DFT results

At the r2SCAN on HSE06 geometries level, a nearest-neighbor Mg_Hf–N_O pair in monoclinic HfO2 in P2_1/c, #14 (charge +2, spin 1/2, on the O site with 3 Hf at a mean 2.08 Å, about C1 symmetry, nucleus: Hf with 7 O at 2.03 to 2.44 Å, 3.51 Å from the atom with the most spin) (remark: the isotropic part lacks core polarization) shows an isotropic hyperfine coupling constant of ¹⁷⁷Hf of 5.89 MHz and an axial part (A∥ − A_iso)/2 of the ¹⁷⁷Hf hyperfine tensor of 0.75 MHz.